Simulation summary

Task: estimate the r²SCAN+rVV10 result for a Se vacancy with added NH near the interface of amorphous HfO2 on monolayer WSe2 (1.6 Å from interface 1 in monolayer WSe2) (remark: one site in one model; one charge is only metastable; the passivant doesn't stay bonded at the defect; the same calculation in HSE06 missed its lab check).
Answer: Fermi level at the +1/0 charge-state crossover, relative to the monolayer WSe2 VBM -0.21 eV

Q: What does TASK give for V_O near the a-Al2O3/1L-WSe2 interface (4.3 Å deep in the a-Al2O3 layer measured from interface 2, bonded to 3 Al) (remark: one site in one model; one charge is only metastable; includes a wider rearrangement of the stack; the defect moves or rebonds away from this site; not converged with the cell's size; a lower structure may be missing; the same calculation in HSE06 missed its lab check)?
A: The Fermi level at the +2/+1 charge-state crossover, relative to the monolayer WSe2 VBM is 3.03 eV and the Fermi level at the +2/0 charge-state crossover, relative to the monolayer WSe2 VBM is 2.23 eV.